Computed values

## RuIr intermetallic [P$\bar{6}$m2, No. 187], neutral point defect H$_{i}$, 36-atom supercell, Ir-rich conditions
DFT-PBEsol results
E$_f$: 0.58 eV

## niobium phosphide (NbP) [I4$_1$md, No. 109], (110) slab, 14.2 Å thick film
HSE03 results
remark: doubtful: the gap is so narrow that the bands may be crossed or inverted
calculated minimum direct energy gap: 0.187 eV

## lanthanum yttrium oxide (LaYO$_3$) [P2$_1$/m, No. 11], (010) slab, 5.6 Å thick film
HSE06@PBE results
ionization energy: 4.93 eV

## delta-hafnium nitride, neutral point defect C$_{i}$, 32-atom supercell, N-rich conditions
SevenNet-l3i5 (machine-learned potential) results
E$_f$: 3.08 eV